Formula; Space group; Method; Remark; Formation energy [eV per atom]
In2TeS; Cm; LDA; doubtful: it includes the strain energy of another functional's geometry; -0.36